Calculated properties

With r²SCAN with HSE06 band edges, we obtain for Agᵢ in GaAl₇N₈ in Cm (ordered alloy) (remark: a lower state may be missing; less sure for a partly filled d or f shell; an unsure finite-size correction; the host's gap may be too narrow) a (+2/+1) thermodynamic transition level above the valence band edge of 0.66 eV and a (+2/+1) thermodynamic transition level below the conduction band edge of 4.57 eV.
With ωB97X-D3(BJ), we obtain for the gas-phase reaction Pt(C5H4CH3)(CH3)3 + HBr → Pt(CH₃)₃Br + C5H5CH3 (MeCpH: 1-methylcyclopentadiene) an activation entropy ΔS‡ at 298 K and 1 bar for the singlet pathway from isolated reactants of -152.8 J/(mol K) and a ΔZPVE from the separated reactants to the singlet TS of 6.8 kJ mol⁻¹.
With PBEsol on HSE06 geometries, we obtain for the Li_Zn–Zn_Ga pair in indium gallium zinc oxide in P2/m (Ga and Zn ordered in rows, charge -1, spin 1/2, about C1 symmetry, nucleus: Zn with 4 O at 1.97 to 1.99 Å, 1.97 Å from the atom with the most spin) (remark: the isotropic part lacks core polarization) an a_iso(⁶⁷Zn) of -19.0 MHz and a ⁶⁷Zn anisotropic hyperfine constant b (A∥ = a + 2b) of -2.33 MHz.
With PBEsol on r²SCAN geometries, we obtain for Au on B's site in ZrB2 in P6/mmm (rich limits set by the pure elements or spontaneous vacancies, ignoring other compounds) (remark: not checked against measurements; may not be converged with the cell's size) an Au impurity formation energy in the Zr-rich limit, referenced to bulk Au of 3.20 eV and an Au impurity formation energy in the B-rich limit, referenced to bulk Au of 4.82 eV.
Calculations on the fourth intermediate in the aqueous cleavage of the Si-N bond of Si(NHSiH3)F2-NHSiH3 (a cluster model of silicon nitride) by HF2⁻ (3 further explicit waters, etchant at 1 mol/L, associative path; at this point: adduct) with ωB97M-V/SMD//B3LYP-D4 yield a Wiberg bond index (WBI) for the new Si-O bond of 0.40.
With r²SCAN, we obtain for Sc_Si in ruthenium monosilicide in Pm3̄m (remark: not checked against measurements) a solution energy of Sc relative to bulk Sc and bulk Si of -1.14 eV.
Calculations on the band of the Si-O stretch of OH bonded to Si (mixed with the bend of OH bonded to Si; motion of the slab's own bonds; the higher in wavenumber of 2 such; 3 modes per cell) at the reacting site before the step O-H* + HfCl4 → O-HfCl3* + HCl on Si₀.₅Ge₀.₅(100) dimer row with OH on Si and H on Ge in every dimer, alternating side to side (cell area 1.2 nm²) with r²SCAN+rVV10 (remark: one random arrangement of the alloy) yield an intensity-weighted band center in the harmonic approximation of 882 cm⁻¹ and a harmonic freq. (deuterated, H → D) of 746 cm⁻¹.
Calculations on Sc_La in A-lanthanum sesquioxide (charge +1, spin 1/2, about Cs symmetry, nucleus: La with 7 O at 2.33 to 2.77 Å, 2.77 Å from the atom with the most spin, mean of 2 alike) with HSE (remark: the isotropic part lacks core polarization) yield an A_iso(¹³⁹La) of -14.9 MHz and a lanthanum-139 axial hyperfine parameter b (with A∥ = a + 2b) of -0.81 MHz.
With r²SCAN ΔSCF on r²SCAN+rVV10 geometries, we obtain for an N atom (bonded to 3 Si) of intact adsorbed trisilylamine on pristine anatase TiO₂(101) (surface coverage 0.86 nm⁻²) (remark: not checked against measurements; at best metastable, as a reacted form is lower) a XPS chemical shift of N 1s vs. N bonded to 3 Si in SiH₃(NSi₂H₆)(g) of -0.32 eV, a N 1s binding-energy shift excluding final-state relaxation, relative to N coordinated to 3 Si in gaseous SiH₃(NSi₂H₆) of 0.85 eV and a N 1s BE shift due to final-state effects, referenced to N with 3 bonded Si neighbors in SiH₃(NSi₂H₆) vapor of -1.17 eV.
With PBEsol at r²SCAN's lattice, we obtain for C on O's site next to La on Hf's site in monoclinic HfO2 in P21/c (charge +3, at a 3-fold site of O, C1 symmetry, local vibrational mode: the highest of 3, mainly a stretch of O-C) (remark: its lab check passed, but had no case like this) a harmonic frequency ω of 1301 cm⁻¹.
Calculations on the band of the O-H stretch of weakly hydrogen-bonded OH bonded to Si (the highest in wavenumber of 3 such; 2 modes per cell) at the reacting site after the step Zr-O-H* + HfCl4 → Zr-O-HfCl3* + HCl (earlier: ZrCl4 binds at O-H and loses Cl as HCl, then H2O replaces the grafted group's Cl with OH, releasing HCl (three times)) on low-cristobalite SiO₂(101) (single-silanol coverage: 4.9 nm⁻²) (cell area 1.6 nm²) with rev-vdW-DF2 (remark: the product may have lower forms) yield a mean length of the bonds involved in the stretch of 0.977 Å.
Calculations on the B_Al–Sc_Al pair in 2H-aluminium nitride (q = 0, point group C1) with RPBE at r²SCAN's lattice yield an average B–N bond length over 3 bonds to the defect B of 1.648 Å.
With r²SCAN+rVV10, we obtain for a Br atom (bonded to Ti of the surface) of adsorbed atomic Br on bare, unpassivated (100) TiN (surface coverage 0.86 nm⁻²) an interatomic distance of the Br-Ti bond (adsorbate to substrate) of 2.54 Å and a vertical distance above the highest heavy atom of the adsorbate-free surface of 2.6 Å.
With r²SCAN, we obtain for fluorine on the nitrogen site at the undissociated basal-plane screw dislocation in gallium mononitride in P6₃mc (Burgers vector 1/3⟨11-20⟩, line along ⟨11-20⟩, core structure: shuffle set, in the middle of a six-membered ring, one defect per 12.7 Å of line) (remark: this method missed its lab check in Si) a binding energy to the dislocation in charge state +2 (positive = attractive) of 1.40 eV, a binding energy to the dislocation in charge state +1 (positive = attractive) of 2.03 eV and a binding energy to the dislocation in charge state 0 (positive = attractive) of 2.62 eV.
With ωB97M-V/C-PCM//B3LYP-D4, we obtain for the formation of GeH₃(ONH₂) and GeH₄ from NH₂OH and GeH₃(GeH₃) in aqueous solution (1 molar in pure water, molecules treated as undissociated, explicit solvent omitted) (remark: checked against only a few measurements) a Gibbs free energy change for the reaction at 25 °C of 13.3 kJ mol⁻¹.
With B3LYP-D4/C-PCM with no outer waters, we obtain for aqueous [Hf(C5H7NO4)(OH)2(H2O)2] (distorted pentagonal bipyramidal, singlet, ligand bound by 1 amine N and 2 carboxyl O; ligand, in any protonation state: L-glutamate) an O–H bond length of the H with the most positive partial charge of 0.971 Å, a zero-point energy (ZPE) of 541.3 kJ mol⁻¹ and a hafnium coordination number (CN) of 7.
With r²SCAN, we obtain for an O atom (bonded to 1 Ga and 2 Zn; 3.43 Å from the defect) at an O vacancy with one H 4.3 Å away (charge -1; as H on metal; the missing O was bonded to 2 In and 2 Zn; the metals nearest to the vacant site are In at 1.7 Å, Zn at 1.9 Å, Zn at 2.0 Å, Zn at 2.6 Å and Zn at 3.3 Å) in amorphous In-Ga-Zn-O (In:Ga:Zn = 1:1:2) (remark: not checked against measurements; a learned potential made the glass; it may ionize in a larger cell; metals trap two of the electrons, and in HSE06 such forms are almost never as stable as charge +1; includes a lasting rearrangement of the glass; without the cell's charged background, about 0.2 eV higher per unit of positive charge; with the core hole its sign may differ) an initial-state contribution to the O 1s binding energy shift from the average over O atoms in the defect-free film of -0.73 eV and an initial-state O 1s core-level binding energy shift relative to the same atom in the defect-free structure of -0.33 eV.
Calculations on SiH₂Cl₂* → SiH₂Cl* + Cl* over Si-terminated NiSi₂(111) in the presence of 7.8 CO per nm² (surface cell area 1.15 nm²) with RPBE//rev-vdW-DF2 (remark: the layer has a lower arrangement that the search missed; counts from the reactant's rearranged layer; the top may be too high, as its layer is in a higher form than the reactant's; the layer is metastable) yield an Ea,app (from the gas-phase reactant) of 1.04 eV and a change in apparent activation energy relative to the clean surface, both measured from the gas phase of 0.00 eV.
Calculations on an O atom (bonded to 4 Zn; 2.91 Å from the defect) at an O vacancy (charge 0; the missing O was bonded to 1 Ga and 3 Zn; nearest metals Zn at 1.6 Å, Ga at 1.6 Å, Zn at 1.8 Å, Ga at 3.0 Å and Zn at 3.0 Å) in non-crystalline Ga-Zn oxide of metal composition Ga:Zn = 1:1 with LAK on r²SCAN geometries (remark: such values missed their lab check; a learned potential made the glass) yield a ¹⁷O quadrupole coupling C_Q (eQV_zz/h) of 2.86 MHz.
With CCSD(T)//ωB97X-D3(BJ), we obtain for the gas-phase dissociative electron attachment e⁻ + AcOnBu → CH3CH2CH2CH2O + CH3CO⁻ (parent molecule: butyl acetate) (remark: not checked against measurements) a thermochemical onset at 0 K of 3.84 eV.
With harmonic transition-state theory on r²SCAN+rVV10//rev-vdW-DF2, we obtain for the reaction SiCH3* → CH3* + Si* on Si/Ti-terminated C54-TiSi2(131) (axes a < b < c) (remark: the same calculation in rev-vdW-DF2 missed its lab check on barriers) a log₁₀ of the forward rate constant kf (s⁻¹) at 200 °C of 5.9, a log₁₀ of the forward rate constant kf (s⁻¹) at 300 °C of 7.1, a log₁₀ of the forward rate constant kf (s⁻¹) at 400 °C of 8.0 and a base-10 logarithm of the per-site reverse rate constant in s⁻¹ at 300 °C and unit coverages of 8.9.
Calculations on an In atom (with a share of the trapped electrons; neighbours O at 2.08, 2.11 and 2.18 Å; nearest metal In at 2.96 Å; 1.5 Å from the defect) at an O vacancy (charge 0; the missing O was bonded to 3 In; nearest metals In at 1.5 Å, In at 2.2 Å, In at 2.6 Å, In at 3.5 Å and Zn at 3.5 Å) in amorphous In-Ga-Zn oxide (In:Ga:Zn = 5:1:6) with r²SCAN (remark: such values missed their lab check, which had only other elements; a learned potential made the glass; includes a lasting rearrangement of the glass; the sign means little, as η is near 1) yield a C_Q (e²qQ/h) of ¹¹⁵In of -188 MHz and an electric field gradient asymmetry parameter of 0.87.
With r²SCAN, we obtain for Bi solute atom at the [11̄0]-axis Σ3 symmetric tilt CSL boundary on the (111) plane of bcc Mo (one segregated atom for every 0.69 nm² of boundary) (remark: this method missed its lab check) a minimum segregation energy over all sites, relative to a substitutional site in bulk Mo (negative if bound) of -1.76 eV.
Calculations on the reaction CH3CCHCCH3* → CH3CCHCCH2* + H* on Al/Cu-terminated θ-CuAl2(101) with harmonic transition-state theory on RPBE//rev-vdW-DF2 (remark: the surface itself rearranges) yield a log₁₀ of the forward rate constant kf (s⁻¹) at 200 °C of 2.5, a log₁₀ of the forward rate constant kf (s⁻¹) at 300 °C of 4.3 and a log₁₀ of the forward rate constant kf (s⁻¹) at 400 °C of 5.6.